Calculated properties

Ga2Al2AsSb3 (space group C2) was studied in DFT (LDA) (remark: doubtful: it includes the strain energy of another functional's geometry), where its formation energy equals -0.2 eV per atom.

Within r2SCAN-L, cubic Sc3FeIn (space group Pm-3m, cubic) (remark: doubtful: it includes the strain energy of another functional's geometry) is found to have a formation energy of 0.0 eV per atom.